At the r2SCAN+rVV10 with HSE06 band edges level, orthorhombic Ba$_2$ZnBi$_2$(010) covered by ferroelectric orthorhombic ZrO$_2$(100) shows a valence offset (film less substrate) of -5.08 eV and a conduction offset (film less substrate) of 0.39 eV.
According to r2SCAN+rVV10 with HSE06 band edges, monoclinic Y$_2$SiO$_5$(10$\bar{1}$) covered by hexagonal CdS(10$\bar{1}$0) has a valence offset (film less substrate) of 1.81 eV and a conduction offset (film less substrate) of -2.56 eV.
At the r2SCAN+rVV10 level, cubic InAs(100) covered by zinc-blende ZnTe(100), lattice match 3 shows a valence offset (film less substrate) of 0.26 eV.
At the HSE06 level, tetragonal MgSiAs$_2$(110) covered by tetragonal CuGaSe$_2$(110) (remark: this method missed its lab check) shows a valence offset (film less substrate) of 0.14 eV and a conduction offset (film less substrate) of -0.24 eV.
At the r2SCAN+rVV10 with HSE06 band edges level, I-42d MgGeP2(110) on I-42d AgAlS2(110), fit 3 (remark: this method missed its lab check) shows a valence offset (film less substrate) of 1.02 eV and a conduction offset (film less substrate) of -0.09 eV.
According to r2SCAN+rVV10 with HSE06 band edges, tetragonal AgAlSe$_2$(101) covered by tetragonal Cu$_2$ZnSiTe$_4$(001) has a valence offset (film less substrate) of 0.91 eV and a conduction offset (film less substrate) of -0.53 eV.
At the r2SCAN+rVV10 with HSE06 band edges level, cubic SiC$_2$N$_4$(100) covered by rhombohedral KDyS$_2$(0001) (remark: 4f levels left out) shows a valence offset (film less substrate) of 3.18 eV and a conduction offset (film less substrate) of 0.78 eV.
At the r2SCAN+rVV10 with HSE06 band edges level, SiC(110) [F$\bar{4}$3m] covered by cubic ZnS(110) shows a valence offset (film less substrate) of -0.49 eV and a conduction offset (film less substrate) of 0.69 eV.
At the r2SCAN+rVV10 with dielectric-dependent hybrid r2SCAN band edges level, cubic GaP(110) covered by cubic Si(110) shows a valence offset (film less substrate) of 0.45 eV. As measured, the interface of Si with GaP has a valence band offset of 0.8 eV (in size, photoemission).
According to r2SCAN+rVV10 with HSE06 band edges, cubic HfO$_2$(110) covered by tetragonal NiSi$_3$P$_4$(102) has a valence offset (film less substrate) of 4.17 eV and a conduction offset (film less substrate) of -0.35 eV.
At the r2SCAN+rVV10 with dielectric-dependent hybrid r2SCAN band edges level, tetragonal CdGeAs$_2$(110) covered by tetragonal InGaAs$_2$(112) [zincblende (110)], lattice match 3 (remark: not checked against measurements) shows a valence offset (film less substrate) of 0.04 eV and a conduction offset (film less substrate) of 0.17 eV.
According to r2SCAN+rVV10 with HSE06 band edges, R-3m CuAlO2(01-12) on P-43n Ag3PO4(110) has a valence offset (film less substrate) of 0.59 eV and a conduction offset (film less substrate) of 2.32 eV.
At the r2SCAN+rVV10 with HSE06 band edges level, monoclinic As$_2$Te$_3$(100) covered by cubic ZnS(110) shows a valence offset (film less substrate) of -1.27 eV and a conduction offset (film less substrate) of 1.47 eV.
At the r2SCAN+rVV10 with HSE06 band edges level, cubic YNiBi(110) covered by c-BN(110) shows a valence offset (film less substrate) of -3.06 eV and a conduction offset (film less substrate) of 2.52 eV.
At the r2SCAN+rVV10 with HSE06 band edges level, orthorhombic SrCaGe(001) covered by cubic SiC$_2$N$_4$(111) shows a valence offset (film less substrate) of -3.84 eV and a conduction offset (film less substrate) of 0.87 eV.
At the HSE06 level, P-4m2 AlGaAs2(112) [zincblende (110)] on I-42d AgInS2(110), fit 2 (remark: not checked against measurements) shows a valence offset (film less substrate) of 0.68 eV and a conduction offset (film less substrate) of 0.99 eV.